{"compound": "VClBr3", "space_group": "Pmn21", "system": "at 2 GPa", "method": "HSE06+D3(BJ)", "maximum local spin moment [Bohr magnetons]": 0.954}
{"compound": "orthorhombic Zr₃MoCN₃", "space_group": "Amm2", "method": "r2SCAN+SOC", "E_form [eV/atom]": -1.36}
{"compound": "tetragonal ordered K₁.₅Na₀.₅Te", "space_group": "P4̄m2", "method": "r2SCAN", "V/N [A^3/atom]": 42.5}
{"compound": "cubic ScAgCuCd", "space_group": "F4̄3m", "method": "SevenNet-l3i5 (machine-learned potential)", "Voigt–Reuss–Hill shear modulus [GPa]": 16.89, "Hill-averaged Young's modulus [GPa]": 47.46, "elastic constant C11 [GPa]": 93.13, "elastic constant C12 [GPa]": 77.96, "elastic constant C44 [GPa]": 28.64, "Poisson's ratio (Hill)": 0.405}
{"compound": "monoclinic ordered Mg₀.₅Zn₀.₅Se₀.₂₅S₀.₇₅", "space_group": "C2", "method": "LDA", "remark": "doubtful: it includes the strain energy of another functional's geometry", "E_form [eV/atom]": -1.12}
{"compound": "tetragonal LaIn₂Al", "space_group": "P4/mmm", "method": "SCAN", "DOS near E_F (about ±0.2 eV) [states/eV per atom]": 0.478}
{"compound": "half-Heusler HfPtGe", "system": "+1.6% (111) biaxial strain", "method": "PBEsol", "E_strain [meV atom⁻¹]": 7.979, "mean in-plane normal stress in the tension-positive convention [GPa]": 4.489}
{"compound": "monoclinic SrCu₂Sn₂", "space_group": "C2/m", "system": "-1% uniaxial deformation along [001]", "method": "r2SCAN", "lowest zone-centre optic mode frequency (negative when imaginary) [cm⁻¹]": 86.80}